{"compound": "Zr4CoPd", "space_group": "P4/mcc", "method": "hybrid DFT (HSE06)", "electronic DOS in a window of about ±0.4 eV centered on the Fermi energy [states/eV per atom]": 0.806}
{"compound": "intermetallic Ti3Ir2NiAl3", "space_group": "P-62m", "system": "Si-on-Al substitution (Si_Al), 1 in 9", "method": "hybrid DFT (HSE06)", "electronic DOS in a window of about ±0.4 eV centered on the Fermi energy [states/eV per atom]": 0.178}
{"compound": "Nb3CN2", "space_group": "P-6m2", "system": "O-on-N substitution (O_N) (site 2 of 3), 1 in 16", "method": "hybrid DFT (HSE06)", "electronic DOS in a window of about ±0.4 eV centered on the Fermi energy [states/eV per atom]": 0.288}
{"compound": "intermetallic Sc3Pd12In", "space_group": "P4/mmm", "system": "Zn-on-Pd substitution (Zn_Pd) (site 4 of 5), 8.33% Zn", "method": "DFT (PBEsol)", "electronic DOS in a window of about ±0.4 eV centered on the Fermi energy [states/eV per atom]": 0.423}
{"compound": "zirconium zinc nitride (Zr2ZnN)", "space_group": "R-3m", "system": "Sn-on-Zr substitution (Sn_Zr), 1 in 14", "method": "rev-vdW-DF2", "electronic DOS in a window of about ±0.4 eV centered on the Fermi energy [states/eV per atom]": 0.492}
{"compound": "intermetallic TiNi2Al", "space_group": "Fm-3m", "method": "DFT (PBEsol)", "electronic DOS in a window of about ±0.4 eV centered on the Fermi energy [states/eV per atom]": 0.767}
{"compound": "Ta3W5", "space_group": "Im-3m", "method": "rMS-RPBEl", "electronic DOS in a window of about ±0.4 eV centered on the Fermi energy [states/eV per atom]": 0.538}
{"compound": "scandium nitride (Sc3N2)", "space_group": "P-3m1", "system": "P-on-N substitution (P_N), 1 in 14", "method": "r2SCAN-L", "electronic DOS in a window of about ±0.4 eV centered on the Fermi energy [states/eV per atom]": 0.400}
{"compound": "titanium chromium phosphide (TiCr6P4)", "space_group": "P-6m2", "system": "As-on-P substitution (As_P) (6-fold site), 25% As", "method": "vdW-DF", "electronic DOS in a window of about ±0.4 eV centered on the Fermi energy [states/eV per atom]": 0.974, "spin polarization around the Fermi energy [%]": 4.42, "total magnetic moment per cell [μ_B]": 0.591, "highest spin magnetic moment among all atomic sites [μ_B]": 0.692}
{"compound": "Yb2MnSe4", "space_group": "I41/amd", "system": "Bi substituting for Mn, 1 in 4", "method": "PBEsol+SOC", "remark": "doubtful; 4f moments left out", "electronic DOS in a window of about ±0.4 eV centered on the Fermi energy [states/eV per atom]": 0.232, "total magnetic moment per cell [μ_B]": 14.49, "highest spin magnetic moment among all atomic sites [μ_B]": 4.148, "maximum absolute local orbital moment [μ_B]": 0.036}
{"compound": "intermetallic Ag2Cu3In", "space_group": "P3m1", "system": "Zn-on-Ag substitution (Zn_Ag) (site 3 of 4), 1 in 16", "method": "vdW-DF2", "electronic DOS in a window of about ±0.4 eV centered on the Fermi energy [states/eV per atom]": 0.307}
{"compound": "TaNb7As2P6", "space_group": "Cm", "system": "neutral vacant P site (Va_P) (site 1 of 6), 32-atom cell", "method": "DFT (PBEsol)", "electronic DOS in a window of about ±0.4 eV centered on the Fermi energy [states/eV per atom]": 0.369}